crystal  symmetry  theory  remark  magnetization M [μB per atom]
orthorhombic NaTaO3  Pnma  r²SCAN  -  0.00
Mo2GeN  P63/mmc  r²SCAN  the magnetic order is undecided  0.00
Zn2Fe2Cr23Mo3  Amm2, orthorhombic  GGA-PBEsol  the magnetic order is undecided  0.12
Sc16HgSr7Se32  C2/m, monoclinic  HSEsol  -  0.00
monoclinic magnesium pyroborate  -  r²SCAN  -  0.00
ZnGeTe2  P3m1, trigonal  r2SCAN+rVV10  -  0.00
Bi2Pd7IrSb6  P-3m1, trigonal  r²SCAN  -  0.00
W3TaB4  Cm, monoclinic  r²SCAN  -  0.00
Na2SrAl2SiO12P2  I41/acd, tetragonal  r²SCAN  -  0.00
Ga2CdCaBaGeO8  Pc, monoclinic  r²SCAN  -  0.00
SmZr2N3  P63mc  r²SCAN  4f moments left out  0.00
NaV3O8  P21/m  r2SCAN+rVV10  -  0.00
SrZr2NbTe2  P4/mmm  r2SCAN+rVV10  -  0.00
Ga2Rh3Ti  P-3m1, trigonal  r²SCAN  -  0.00
BePt6Fe2  Fm-3m, cubic  r²SCAN  -  0.00
Li2Mg3Ge2Se8  P21  r²SCAN  -  0.00